* β-Sn: DFT-PBE a-axis lattice constant 5.932 angstrom, length of lattice vector c 3.229 angstrom [measured: a = 5.83 Å (body-centred tetragonal, 298 K)]
* Ca<sub>2</sub>Co<sub>2</sub>O<sub>5</sub> [Pbam, orthorhombic]: DFT-PBEsol a-axis lattice constant 5.253 angstrom, b lattice parameter 10.08 angstrom, length of lattice vector c 3.663 angstrom